DFT results

Compound	Space group	Functional	Result
PbCd5Se6	C2/m	SevenNet-l3i5 (machine-learned potential)	shear modulus (Hill average) 24.52 GPa; Young's modulus (Hill average) 64.39 GPa; Poisson's ratio (Hill average) 0.313; longitudinal speed of sound in a polycrystal 3.597 km/s; transverse speed of sound in a polycrystal 1.878 km/s; elastic Debye temperature 214.7 K
Ag₃PS₄	P4̄3m	PET-OMAD-S (machine-learned potential)	shear modulus (Hill average) 18.61 GPa; Young's modulus (Hill average) 50.92 GPa; elastic constant C11 81.42 GPa; elastic constant C12 55.55 GPa; elastic constant C44 23.76 GPa; Poisson's ratio (Hill average) 0.368
Zn₃AsCl₂I	Pm	MACE-MPA-0+D3(BJ) (machine-learned potential)	shear modulus (Hill average) 13.72 GPa; Young's modulus (Hill average) 35.65 GPa; Poisson's ratio (Hill average) 0.299; longitudinal speed of sound in a polycrystal 3.401 km/s; transverse speed of sound in a polycrystal 1.821 km/s; elastic Debye temperature 202.1 K
Li3PO4	I-42m	DFT-PBEsol	shear modulus (Hill average) 44.11 GPa; Young's modulus (Hill average) 110.8 GPa; elastic constant C11 120.0 GPa; elastic constant C12 45.55 GPa; elastic constant C13 60.57 GPa
Nb₄Ta₂AsP₅	Cm	SevenNet-0 (machine-learned potential)	shear modulus (Hill average) 67.43 GPa; Young's modulus (Hill average) 180.2 GPa; Poisson's ratio (Hill average) 0.337; longitudinal speed of sound in a polycrystal 5.809 km/s; transverse speed of sound in a polycrystal 2.884 km/s; elastic Debye temperature 378.9 K
IrRbS₂	P3̄m1	DFT (LDA)	shear modulus (Hill average) 44.59 GPa; Young's modulus (Hill average) 114.5 GPa; elastic constant C11 170.2 GPa; elastic constant C12 66.74 GPa; elastic constant C13 49.25 GPa
BeZn4Se2Te3	Cm	SevenNet-l3i5 (machine-learned potential)	shear modulus (Hill average) 21.48 GPa; Young's modulus (Hill average) 56.00 GPa; Poisson's ratio (Hill average) 0.303; longitudinal speed of sound in a polycrystal 3.820 km/s; transverse speed of sound in a polycrystal 2.029 km/s; elastic Debye temperature 228.4 K
Ag₂Pd₄Sr₃Ba	C2	PET-OMAD-S (machine-learned potential)	shear modulus (Hill average) 22.98 GPa; Young's modulus (Hill average) 60.79 GPa; highest zone-centre vibration of the computed cell 166.5 cm⁻¹; energy of mixing from Sr2Pd2Ag and Ba2Pd2Ag in the Immm structure 4.856 meV/atom; Poisson's ratio (Hill average) 0.322; longitudinal speed of sound in a polycrystal 3.491 km/s
W2IrRh	I4/mmm	MACE-MPA-0 (machine-learned potential)	shear modulus (Hill average) 190.4 GPa; Young's modulus (Hill average) 481.4 GPa; elastic constant C11 525.3 GPa; elastic constant C12 282.0 GPa; elastic constant C13 203.5 GPa; elastic constant C33 632.3 GPa
Sr₄PBiO	I4mm	DFT-PBEsol	shear modulus (Hill average) 28.46 GPa; Young's modulus (Hill average) 70.31 GPa; elastic constant C11 87.50 GPa; elastic constant C12 27.90 GPa; elastic constant C13 22.67 GPa
PdCsH₃	P6₃/mmc	MACE-MPA-0 (machine-learned potential)	shear modulus (Hill average) 10.45 GPa; Young's modulus (Hill average) 27.92 GPa; elastic constant C11 37.89 GPa; elastic constant C12 18.48 GPa; elastic constant C13 7.03 GPa; elastic constant C33 141.4 GPa
RhCdTlBr₆	P312	PET-MAD-S 1.6 (machine-learned potential)	shear modulus (Hill average) 6.49 GPa; Young's modulus (Hill average) 17.36 GPa; elastic constant C11 36.32 GPa; elastic constant C12 19.64 GPa; elastic constant C13 12.59 GPa; elastic constant C33 16.78 GPa
NiSbAs	P2₁/c	PET-OMAD-S (machine-learned potential)	shear modulus (Hill average) 45.50 GPa; Young's modulus (Hill average) 119.5 GPa; Poisson's ratio (Hill average) 0.313; longitudinal speed of sound in a polycrystal 4.652 km/s; transverse speed of sound in a polycrystal 2.428 km/s; elastic Debye temperature 306.8 K
Ru4Al3Sn	Im-3m	PET-OMAD-S (machine-learned potential)	shear modulus (Hill average) 102.2 GPa; Young's modulus (Hill average) 262.7 GPa; highest zone-centre vibration of the computed cell 321.6 cm⁻¹; energy of mixing from RuAl and RuSn in the Pm-3m structure 3.398 meV/atom; Poisson's ratio (Hill average) 0.285; longitudinal speed of sound in a polycrystal 6.158 km/s
AlRh₂Si₂	P3̄m1	MACE-MPA-0 (machine-learned potential)	shear modulus (Hill average) 61.31 GPa; Young's modulus (Hill average) 165.6 GPa; elastic constant C11 261.3 GPa; elastic constant C12 113.4 GPa; elastic constant C13 151.6 GPa; elastic constant C33 329.0 GPa
GaIn₂AsSb₂	Imm2	DFT-PBEsol	shear modulus (Hill average) 24.65 GPa; Young's modulus (Hill average) 63.27 GPa; Poisson's ratio (Hill average) 0.283; Vickers hardness (empirical estimate) 3.722 GPa; longitudinal speed of sound in a polycrystal 3.800 km/s; transverse speed of sound in a polycrystal 2.090 km/s
AlMoV₂	P4₂/mmc	PET-OMAD-S (machine-learned potential)	shear modulus (Hill average) 72.27 GPa; Young's modulus (Hill average) 190.8 GPa; elastic constant C11 286.6 GPa; elastic constant C12 106.8 GPa; elastic constant C13 130.7 GPa; elastic constant C33 279.8 GPa
GaAlCa₂O₅	Cm	DFT-PBEsol	shear modulus (Hill average) 64.21 GPa; Young's modulus (Hill average) 166.4 GPa; highest zone-centre vibration of the computed cell 783.3 cm⁻¹; energy of mixing from Ca2Al2O5 and Ca2Ga2O5 in the Fmmm structure 1.213 meV/atom; Poisson's ratio (Hill average) 0.296; longitudinal speed of sound in a polycrystal 7.399 km/s
Ag2ZnGeS2Se2	Fmm2	DFT-PBEsol	shear modulus (Hill average) 19.31 GPa; Young's modulus (Hill average) 52.64 GPa; Poisson's ratio (Hill average) 0.363; longitudinal speed of sound in a polycrystal 4.112 km/s; transverse speed of sound in a polycrystal 1.906 km/s; elastic Debye temperature 226.4 K
Pb₂AcNaS₄	I4/mmm	MACE-MPA-0 (machine-learned potential)	shear modulus (Hill average) 24.65 GPa; Young's modulus (Hill average) 63.41 GPa; elastic constant C11 116.3 GPa; elastic constant C12 22.99 GPa; elastic constant C13 20.95 GPa; elastic constant C33 86.46 GPa
Sn₂SrBaSe₆	Amm2	MACE-MPA-0 (machine-learned potential)	shear modulus (Hill average) 12.71 GPa; Young's modulus (Hill average) 34.88 GPa; Poisson's ratio (Hill average) 0.372; longitudinal speed of sound in a polycrystal 3.333 km/s; transverse speed of sound in a polycrystal 1.503 km/s; elastic Debye temperature 166.9 K
Ni₈Co₂FeMn	Fmm2	MACE-MPA-0 (machine-learned potential)	shear modulus (Hill average) 98.21 GPa; Young's modulus (Hill average) 252.1 GPa; highest zone-centre vibration of the computed cell 281.0 cm⁻¹; energy of mixing from FeCoNi4 and MnCoNi4 in the Pmm2 structure -1.921 meV/atom; Poisson's ratio (Hill average) 0.283; longitudinal speed of sound in a polycrystal 6.130 km/s
KHBr₂	C2/c	DFT-PBEsol	shear modulus (Hill average) 3.26 GPa; Young's modulus (Hill average) 8.73 GPa; Poisson's ratio (Hill average) 0.338; longitudinal speed of sound in a polycrystal 2.218 km/s; transverse speed of sound in a polycrystal 1.097 km/s
CsRbAuF6	Cm	PET-MAD-S 1.6 (machine-learned potential)	shear modulus (Hill average) 14.57 GPa; Young's modulus (Hill average) 36.75 GPa; Poisson's ratio (Hill average) 0.261; longitudinal speed of sound in a polycrystal 2.861 km/s; transverse speed of sound in a polycrystal 1.626 km/s; elastic Debye temperature 206.4 K
Cd₅S₄Te	R3m	Stillinger-Weber (force field)	shear modulus (Hill average) 34.69 GPa; Young's modulus (Hill average) 86.75 GPa; elastic constant C11 106.2 GPa; elastic constant C12 36.00 GPa; elastic constant C13 31.73 GPa; elastic constant C33 110.3 GPa
CuSbS	Pnma	PET-OMAD-S (machine-learned potential)	shear modulus (Hill average) 20.72 GPa; Young's modulus (Hill average) 56.05 GPa; Poisson's ratio (Hill average) 0.352; longitudinal speed of sound in a polycrystal 4.051 km/s; transverse speed of sound in a polycrystal 1.935 km/s; elastic Debye temperature 232.1 K
K2TeO3	P321	MACE-MPA-0 (machine-learned potential)	shear modulus (Hill average) 11.74 GPa; Young's modulus (Hill average) 30.08 GPa; elastic constant C11 47.06 GPa; elastic constant C12 20.21 GPa; elastic constant C13 7.73 GPa; elastic constant C33 43.11 GPa
ZnSb₂Se	R3m	PBEsol+D3	shear modulus (Hill average) 18.32 GPa; Young's modulus (Hill average) 48.78 GPa; elastic constant C11 80.89 GPa; elastic constant C12 37.02 GPa; elastic constant C13 33.34 GPa; elastic constant C33 67.61 GPa
HfAg₂BaSe₄	I222	PET-OMat-S+D3(BJ) (machine-learned potential)	shear modulus (Hill average) 8.46 GPa; Young's modulus (Hill average) 23.52 GPa; Poisson's ratio (Hill average) 0.390; longitudinal speed of sound in a polycrystal 2.700 km/s; transverse speed of sound in a polycrystal 1.148 km/s; elastic Debye temperature 128.2 K
FeNdSi₃	I4mm	SevenNet-0 (machine-learned potential)	shear modulus (Hill average) 38.15 GPa; Young's modulus (Hill average) 102.6 GPa; elastic constant C11 159.7 GPa; elastic constant C12 79.13 GPa; elastic constant C13 87.29 GPa; elastic constant C33 165.2 GPa
BeCu2GeSeS3	Cm	DFT-PBEsol	shear modulus (Hill average) 39.21 GPa; Young's modulus (Hill average) 102.1 GPa; highest zone-centre vibration of the computed cell 549.3 cm⁻¹; energy of mixing from BeCu2GeS4 and BeCu2GeSe4 in the I-42m structure 4.183 meV/atom; Poisson's ratio (Hill average) 0.302; longitudinal speed of sound in a polycrystal 5.515 km/s
Sn₂ZnMg₃O₈	R3̄m	rigid-ion Morse (force field)	shear modulus (Hill average) 49.22 GPa; Young's modulus (Hill average) 133.2 GPa; elastic constant C11 249.6 GPa; elastic constant C12 113.6 GPa; elastic constant C13 87.98 GPa; elastic constant C33 276.2 GPa